DFT results

TlTaF6 in R-3, Pb replacing Tl (Pb_Tl), 1 in 4 by TASK => net spin moment of the cell 1 μB, largest spin moment on one atom 0.290 μB
CdSiP2 in I-42d, Cr substituting for Cd, 1 in 10 by TM => net spin moment of the cell 4.001 μB, largest spin moment on one atom 3.465 μB
α-P3N5 in C2/c, Sn replacing P (Sn_P) (site 1 of 2), 1 in 12 by r2SCAN => net spin moment of the cell 1 μB, largest spin moment on one atom 0.197 μB
M-type LuTaO4 in C2/c, Nb substituting for Lu, 1 in 4 by PBEsol => net spin moment of the cell 1.997 μB, largest spin moment on one atom 1.196 μB
antifluorite Mg2Si, Zr replacing Mg (Zr_Mg), 1 in 32 by PBEsol (remark: doubtful) => net spin moment of the cell 0.143 μB, largest spin moment on one atom 0.021 μB
KGeH3 in Pmn21, neutral H vacancy defect (v_H) (site 2 of 2), 40-atom cell by r2SCAN => net spin moment of the cell 1 μB, largest spin moment on one atom 0.325 μB
Na2TlSbI6 in R3, neutral I vacancy defect (v_I) (site 2 of 2), 30-atom cell by optPBE-vdW => net spin moment of the cell 1 μB, largest spin moment on one atom 0.308 μB
KRhTe2 in R3m, Mn replacing Rh (Mn_Rh), 1 in 7 by MS0 => net spin moment of the cell 4 μB, largest spin moment on one atom 4.080 μB
VMo2TaS8 in Imm2, neutral Ta on the Mo site (Ta_Mo), 24-atom cell by HISS => net spin moment of the cell 4.793 μB, largest spin moment on one atom 1.607 μB
orthorhombic InS, Cr replacing In (Cr_In), 1 in 16 by r2SCAN => net spin moment of the cell 3 μB, largest spin moment on one atom 2.904 μB
Fr2NiF6 in Fm-3m, neutral F interstitial (F_i), 36-atom cell by PBEsol (remark: doubtful: the moment doesn't fit the electron count, so bands are partly filled on this k-mesh) => net spin moment of the cell 0.721 μB, largest spin moment on one atom 0.552 μB
Ba3Ti2MnO9 in P-3m1, neutral Ba vacancy defect (v_Ba) (site 1 of 2), 45-atom cell by PBEsol (remark: doubtful) => net spin moment of the cell 7 μB
Y3NO3 in R-3m, C replacing N (C_N), 1 in 4 by PBEsol => net spin moment of the cell 1 μB, largest spin moment on one atom 0.461 μB
SrBe2PAs in I4mm, neutral Be vacancy defect (v_Be), 25-atom cell by PBEsol (remark: doubtful) => net spin moment of the cell 0.049 μB
CaTiGeO5 in C2/c, Ga replacing Ge (Ga_Ge), 1 in 4 by r2SCAN => net spin moment of the cell 1 μB, largest spin moment on one atom 0.284 μB
In5Ga3Se5S3 in P3m1, N replacing S (N_S) (site 1 of 3), 1 in 9 by r2SCAN+D3(BJ) (remark: doubtful) => net spin moment of the cell 0.125 μB, largest spin moment on one atom 0.047 μB
Hg3Zn12S3As2Se10 in Cm, middle pair by r2SCAN+D4 (remark: doubtful) => net spin moment of the cell 0.367 μB, largest spin moment on one atom 0.067 μB
Sc4As3S in Cmmm, vanadium replacing Sc (next to 4 As and 2 S), 1 in 16 by HSE06 => net spin moment of the cell 2.565 μB, largest spin moment on one atom 2.593 μB
wolframite-type GaTaO4, Pt replacing Ga (Pt_Ga), 12.5% Pt by optB88-vdW => net spin moment of the cell 1 μB, largest spin moment on one atom 0.519 μB
CoAl11 in P-3m1, neutral Al-on-Co antisite, 48-atom cell by MS0 (remark: doubtful) => net spin moment of the cell 2.069 μB
Al3N2P in Cm, neutral N vacancy (site 1 of 4), 36-atom cell by r2SCAN+D4 (remark: doubtful) => net spin moment of the cell 0.997 μB
POF in P21, neutral F vacancy defect (v_F), 36-atom cell by BEEF-vdW => net spin moment of the cell 1 μB, largest spin moment on one atom 0.373 μB
B2 ScCo, W replacing Sc (W_Sc), 1 in 16 by PBEsol+SOC (remark: doubtful: the moment doesn't fit the electron count, so bands are partly filled on this k-mesh) => net spin moment of the cell 4.47 μB, largest spin moment on one atom 0.503 μB, largest orbital moment on one atom, in size 0.027 μB
NaSrAs in F-43m, neutral Na vacancy defect (v_Na), 24-atom cell by r2SCAN => net spin moment of the cell 1 μB, largest spin moment on one atom 0.158 μB